{"formula": "cyclo[CH(O)CHCHCHCHCH]* → cyclo[CCHCH(O)CHCHCH]* + H* on Ir(111)", "xc": "RPBE//rev-vdW-DF2", "remark": "not checked against measurements", "ΔEr (each adsorbed species calculated separately) [eV]": 0.60}
{"formula": "cubic strontium disilicide", "case": "r²SCAN geometry", "xc": "r2SCAN", "remark": "its Fermi surface is small, so slight doping could change this greatly; it has a gap, or nearly one, in some functional, so may be no metal", "ballistic conductance per unit area across the (001) plane [×10¹⁵ S/m²]": 0.0263, "ballistic conductance per unit area across the (110) plane [×10¹⁵ S/m²]": 0.0273, "ballistic conductance per unit area across the (111) plane [×10¹⁵ S/m²]": 0.0277}
{"formula": "surface reaction Al(CH3CH(CH2)CH3)2Cl(ads) → Al(CH3CH(CH2)CH3)2(ads) + Cl(ads) on Al3Ti(110) with Al termination", "xc": "harmonic transition-state theory on rev-vdW-DF2", "remark": "this method missed its lab check on barriers", "lg(k_fwd/s⁻¹) at 200 °C": 8.8, "lg(k_fwd/s⁻¹) at 300 °C": 9.5, "lg(k_fwd/s⁻¹) at 400 °C": 9.9, "300 °C reverse rate constant per site at unit coverages, log10(k/s⁻¹)": 9.5, "log10 of the reaction probability per gas-surface collision at 300 °C": 0.0}
{"formula": "ZrB2", "sg": "P6/mmm", "case": "Cu on B's site, rich limits set by the pure elements or spontaneous vacancies, ignoring other compounds", "xc": "PBEsol on r2SCAN geometries", "remark": "not checked against measurements; may not be converged with the cell's size", "solution energy of Cu under Zr-rich conditions, relative to bulk Cu [eV]": 0.89, "solution energy of Cu under B-rich conditions, relative to bulk Cu [eV]": 2.51}
{"formula": "the gas-phase reaction HfCpCl3 + Si(OCH3)(OSiH3)3 → Hf(CH3O)CpCl2 + SiCl(OSiH3)3", "case": "second reactant: a molecular model of a methoxy group; surface modeled: silica", "xc": "CCSD(T)//ωB97X-D3(BJ)", "remark": "not checked against measurements", "enthalpy change of the reaction at 298 K [kJ mol⁻¹]": 29.9}
{"formula": "interstitial C near the interface of SiO2 on the polar faces of 4H-SiC", "case": "1.0 Å into the amorphous SiO2 from interface 1, the Si face, (0001), of 4H-SiC against SiO2, bonded to 1 H + 1 O + 1 Si at charge +2, bonded to 1 O + 3 Si at charge -2", "xc": "HISS", "remark": "one site in one model; shallow levels aren't counted; the defect moves or rebonds away from this site", "stable charge state at the VBM of 4H-SiC [e]": 2, "thermodynamically stable charge state with the Fermi level at the 4H-SiC CBM [e]": 0.00}
{"formula": "gaseous MgCp(SiH3)", "xc": "PBE0-D3(BJ)", "distance from the central Mg to the ligand C atom [Å]": 2.316, "distance from the central Mg to the ligand Si atom [Å]": 2.556, "IAO charge on the central Mg [e]": 1.44, "atoms-in-molecules (AIM) charge of the central Mg atom [e]": 1.55}
{"formula": "Al2SiO5 (amorphous)", "case": "reaction Al-O + HF → Al-F + H-O of one molecule with one Al-O bond, attack at Al in 4-fold O coordination, leaving O attached to 1 Si and 1 Al with a bond angle of 156°, at one 1.72 Å bond selected for a low-energy TS", "xc": "r2SCAN+rVV10", "remark": "a learned potential made the glass; other bonds change too; the molecule splits at another bond first; the attacked bond doesn't fully break", "ZPE correction to the reaction energy (from the gas-phase molecule and pristine glass) [eV]": 0.09}
{"formula": "second transition state in the aqueous oxidation of the Ge-Si bond of Ge(SiH3)2F-SiH3 (a cluster model of SiGe) by H2O2", "case": "3 further explicit waters, etchant at 1 mol/L, multistep oxidation; at this point: Ge-O forms, Ge-Si breaks, O-O breaks and 2 H transfers", "xc": "ωB97M-V/SMD//B3LYP-D4", "Ge–Si(leaving group) Wiberg bond index": 0.62, "IAO partial charge of the central Ge [e]": 0.22, "IAO charge on the leaving Si [e]": 0.74, "Ge-O Wiberg bond order (forming bond)": 0.10}
{"formula": "fluorinated wurtzite ZnO(10-10), with 11.9 F per nm²", "case": "reaction Zn(CO)2* + 2 F* → Zn vacancy + ZnF2(CO)2(g) at a top Zn atom (originally bonded to 4 F and 1 O), 1.34 nm² cell", "xc": "HSE06-D3(BJ)//r2SCAN+rVV10", "remark": "not checked against measurements; a state may be metastable; the surface is metastable, as it has a lower form", "etch product desorption energy [eV]": 2.75}
{"formula": "the gas-phase dissociative electron attachment e⁻ + AlHMeCl → AlHCl + CH3⁻", "xc": "B2GP-PLYP-D3(BJ)//ωB97X-D3(BJ)", "remark": "not checked against measurements", "thermochemical reaction threshold ΔE(0 K) [eV]": 3.50}
{"formula": "single Zn atom on free-standing pristine h-BN monolayer", "case": "at the transition state for crossing the sheet", "xc": "r2SCAN+rVV10", "magnitude of z relative to the sheet midplane [Å]": 0.30, "Bader charge of Zn [e]": 1.12, "Hirshfeld-partitioned spin magnetization on Zn [Bohr magnetons]": 0.00, "total magnetization [Bohr magnetons]": 0, "shortest Zn-N distance [Å]": 1.78, "structural deformation energy of the sheet [eV]": 12.01}